r2SCAN+rVV10 run on clean Mo(110) surface, inhibitor layer of trimethylamine (bound by NMe3 → C3H8N* + ½ H2), 1.54 nm² supercell, coverage of 0.7 molecules/nm² (remark: its electronic state is in doubt) finished: mean C-Mo bond length to the surface = 2.43 Å, mean N-Mo bond length to the surface = 2.23 Å, mean q_B of the largest adsorbed fragment of each molecule = -0.47 e, shift in the slab cell's dipole moment on inhibitor coverage, relative to the uninhibited surface (positive end towards vacuum counted as positive) = 0.62 e Å